Simulation summary

Crystal	Symmetry	Case	Functional	Remark	Result
Mn6ZnGeC2	P4/mmm	-	DFT-r2SCAN	-	net spin moment 1.27 μ_B/atom
B3 aluminum phosphide	-	(110) in-plane biaxial strain of +1.2%	GFN1-xTB (tight binding)	-	cell volume per atom 21.9 Å³ per atom
trigonal TiSiC2	P3m1	-	PBE+D2	without LO-TO splitting	ω_max(Γ) 731 1/cm
orthorhombic intermetallic MnPtPdNi	Pmmm	-	DFT-PBEsol	-	cell volume per atom 13.2 Å³ per atom
trigonal LiPO2	P3m1	-	DFT (LDA)	-	electron effective mass m* 1.13 mₑ
tetragonal LuSc4N5 (lutetium scandium nitride)	I4/m	-	DFT-r2SCAN	-	cell volume per atom 11.8 Å³ per atom
theophrastite (H2NiO2)	-	-	r2SCAN+rVV10	-	lowest Γ-point phonon frequency excluding acoustic modes (imaginary reported as negative) 332.3 1/cm
GeBi2Te4	-	sheet, -1% uniaxial strain along a shortest lattice vector	DFT-PBEsol	-	mean nearest-neighbor separation 2.993 angstrom; distance between the outermost atomic planes 10.97 angstrom; d_min(Te–first shell) 2.957 angstrom; first-shell Te bond distance (max.) 3.232 angstrom; in-plane transverse strain 0.228 %